Computed values

amorphous InGaZnO<sub>4</sub>, O atom (neighbours Ga at 2.03 Å (which has 5 O), In at 2.04 Å (4 O), In at 2.22 Å (6 O); 2.34 Å from the defect) at an O vacancy (charge +2; the missing O was bonded to 2 In and 1 Ga; nearest metals In at 2.3 Å, In at 2.5 Å, Ga at 3.0 Å, In at 3.2 Å and Ga at 3.4 Å) | r2SCAN with half a core hole (remark: such values missed their lab check; a learned potential made the glass) | shift of the onset of the O K-edge absorption (relative to the same atom without the defect) -1.15 eV | shift of the centroid of the O K-edge absorption (relative to the same atom without the defect) -0.80 eV